{"compound": "MFM capacitor at V = 0 (film: Pca21 Hf0.5Zr0.5O2 (111), both electrodes: Ru (0001))", "system": "6 cation planes thick, ordered alloy, hcp Ru strained to fit the film, abrupt single-domain model, polarization counted from cubic fluorite, with 1 O removed for each outermost cation at its top interface", "method": "LDA on r²SCAN+rVV10 geometries", "remark": "not checked against measurements", "difference between the polarities in the two interfaces' mean electron barrier (polarized up minus down) [eV]": -0.16, "energy difference between the polarities (polarized up minus down) [J/m²]": 0.25}
{"compound": "shorted PbTiO3-based FeCAP (P4mm phase, (001) orientation) with Pt(001) electrodes", "system": "17 cation planes thick, ending in TiO2, fcc Pt strained to fit the film, abrupt single-domain model, with Zr in place of all the outermost cations at its top interface", "method": "RPBE on r²SCAN+rVV10 geometries", "remark": "not checked against measurements; a band edge is near the Fermi level in r2SCAN+rVV10, so carriers may spill into the film", "difference between the polarities in the two interfaces' mean electron barrier (polarized up minus down) [eV]": 0.84}